DFT results

Sr₂TiGaN (P4/mmm, #123) by DFT (LDA) => magnetic moment 0.16 μB per atom
La₂Mn₂O₃Se₂ (I4/mmm, #139) by PBEsol+SOC => magnetic moment 0.00 μB per atom
Zr₂Co₂Au (Immm, #71) by AM05 => magnetic moment 0.09 μB per atom
MnPtO₃ (R3̄, #148) by vdW-DF-cx => magnetic moment 0.00 μB per atom
Ba₂TaMnO₆ (Fm3̄m, #225) by r²SCAN+rVV10 (remark: not the ground state) => magnetic moment 0.40 μB per atom
SrTiF₅ (C2/c, #15) by DFT-PBEsol => magnetic moment 0.14 μB per atom
Fe5Ni3 (R32) by DFT-PBEsol => magnetic moment 1.88 μB per atom [measured: Fe0.625Ni0.375 (alloy): saturation moment per atom 1.914 μB (2 K, mean moment, mainly fcc)]
Y₂TiIn₂ (Immm, #71), in the unit cell of Y₂ScIn₂ by DFT-HSE06 => magnetic moment 0.43 μB per atom
YMoO₃ (Pnma, #62), -1.2% uniaxial deformation along [001] by DFT-r2SCAN (remark: not the ground state) => magnetic moment 0.60 μB per atom
Sc₂MnCo₂Sn (P3̄m1, #164) by AM05 => magnetic moment 0.70 μB per atom
HfMnIrRh (F-43m) by vdW-DF-cx+SOC => magnetic moment 1.20 μB per atom
PrMn2SiGe (Cmcm) by DFT-HSE06 (remark: doubtful) => magnetic moment 1.87 μB per atom